Computed values

formula	system	method	remark	result
gaseous Ge(OEt)2	name: diethoxogermanium	ωB97M-V without VV10//ωB97X-D3(BJ)	not checked against measurements	mean static electronic polarisability 13.5 Å^3
rock-salt MgO with 4 Be for Mg in 16 formula units	one quasi-random cell, (001) film clamped to the lattice of NbN, space group P1, pseudocubic axes a ≤ b	DFT-LDA	the same calculation in PBEsol on the r2SCAN+rVV10 structure missed its lab check; the rock-salt cell is far from its ideal form	a-axis high-frequency permittivity ε_∞ 3.15; relative permittivity at optical frequencies for E ∥ b 3.16; optical-frequency dielectric constant for E ∥ c 3.08